Calculated properties

orthorhombic ordered Ba0.5Sr0.5HfO3 [Cmcm] | rSCAN | electron effective mass m*: 0.53 m_e
orthorhombic In2AlPAs2 [Imm2] | r²SCAN | electron effective mass m*: 0.08 m_e
monoclinic GeAs [C2/m], free-standing 2D crystal, 2 layers thick | DFT-LDA | electron effective mass m*: 0.14 m_e
monoclinic CaCdBi4O12 [Pm] | mBJ | electron effective mass m*: 0.69 m_e